{"compound": "(-111)-oriented monoclinic ZrO2 after surface hydroxylation (4.5 × 10¹⁴ OH/cm² in bridging sites)", "system": "surface Zr atom (bonded to 6 O, and to Cl of the adsorbate; 1.6 Å below the adsorbate-free surface's top heavy atom) beside the adsorbed product of the step O-H* + SiH2Cl2 → O-SiH2Cl* + HCl, θ = 0.75 nm⁻²", "method": "r2SCAN ΔSCF on r2SCAN+rVV10 geometries", "remark": "its lab check passed, but had no case like this; the product may have lower forms; less sure for a transition metal in a compound", "core-level Zr 3d5/2 binding-energy shift (relative to the substrate's own line) [eV]": 0.01, "initial-state part of the Zr 3d5/2 shift (relative to the substrate's own line) [eV]": -0.07, "final-state (screening) part of the Zr 3d5/2 shift (relative to the substrate's own line) [eV]": 0.08}